r²SCAN+D3(BJ) gives Ca₂PbBr₆ in C2/m, #12 (+2.4% biaxial strain in the (001) plane) (remark: without LO-TO splitting) a highest Γ-point phonon frequency of 225 1/cm. GGA-PBEsol predicts that Nb2W3Mo4 in P-3m1 (+0.5% biaxial strain in the (0001) plane) (remark: without LO-TO splitting) has a highest Γ-point phonon frequency of 251 1/cm. r²SCAN predicts that YScIn₂N₄ in C2/m, #12 (+2.4% biaxial strain in the (001) plane) (remark: without LO-TO splitting) has a highest Γ-point phonon frequency of 599 1/cm. LDA predicts that ScRhAu₂ in P4/mmm, #123 (remark: without LO-TO splitting) has a highest Γ-point phonon frequency of 237 1/cm.